With DFT-PBEsol, we obtain for cubic PtSi2 (platinum silicide) (space group Fm-3m) a density of states within about 0.2 eV of the Fermi level of 0.292 states/eV per atom.
With DFT-r2SCAN, we obtain for hexagonal intermetallic CuInSn (space group P6_3mc) a density of states within about 0.2 eV of the Fermi level of 0.408 states/eV per atom, a Drude plasma energy (mean over directions) of 7.432 eV, a Drude plasma energy (in the basal plane) of 7.525 eV, a Drude plasma energy (along c) of 7.242 eV, a resistivity times mean free path, ρλ (mean over directions) of 9.979 10⁻¹⁶ Ω m² and a resistivity times mean free path, ρλ (in the basal plane) of 9.976 10⁻¹⁶ Ω m².
With TPSS, we obtain for trigonal W2CuCS2 (space group P3m1) (on the lattice of Nb2CuCS2) a density of states within about 0.2 eV of the Fermi level of 0.444 states/eV per atom.
Calculations on ZrHf2SSe5 (space group P3m1) (on the lattice of ZrPt2SSe5) with TM yield a density of states within about 0.2 eV of the Fermi level of 0.106 states/eV per atom.
With DFT (LDA), we obtain for TaS2 (space group R-3m) (-2.4% uniaxial strain along [1-100], other dimensions held) a density of states within about 0.2 eV of the Fermi level of 0.449 states/eV per atom, a mean Fermi velocity of 5.728 10⁵ m/s, an energy relative to the unstrained cell of 6.573 meV/atom and a uniaxial stress, positive in tension of -4.644 GPa.
Calculations on C15 Laves phase TaV2 (+1.6% biaxial strain in the (111) plane, other dimensions held) with DFT-r2SCAN yield a density of states within about 0.2 eV of the Fermi level of 1.634 states/eV per atom, an energy relative to the unstrained cell of 9.760 meV/atom and a mean in-plane stress, positive in tension of 6.400 GPa.
With MS0, we obtain for tetragonal intermetallic V4Al3 (space group I4/mmm) a density of states within about 0.2 eV of the Fermi level of 0.549 states/eV per atom.
With DFT (LDA), we obtain for trigonal TiPtS3Te (space group P3m1) a density of states within about 0.2 eV of the Fermi level of 0.265 states/eV per atom.
With revTPSS, we obtain for WP2 (space group C2/m) (-1.5% uniaxial strain along [100]) a density of states within about 0.2 eV of the Fermi level of 0.283 states/eV per atom.
With DFT (LDA), we obtain for cubic intermetallic SrCaMgGa (space group F-43m) a density of states within about 0.2 eV of the Fermi level of 0.626 states/eV per atom and a mean Fermi velocity of 4.899 10⁵ m/s.
Calculations on cubic Pt6CuSb (platinum copper antimonide) (space group Fm-3m) with DFT-PBEsol yield a density of states within about 0.2 eV of the Fermi level of 0.729 states/eV per atom, a shear modulus (Hill average) of 63.76 GPa, a Young's modulus (Hill average) of 175.7 GPa, an elastic constant C11 of 302.2 GPa, an elastic constant C12 of 207.5 GPa and an elastic constant C44 of 77.79 GPa.
Calculations on cubic Hf2Ru6B (hafnium ruthenium boride) (space group Fm-3m) with WC yield a density of states within about 0.2 eV of the Fermi level of 1.202 states/eV per atom.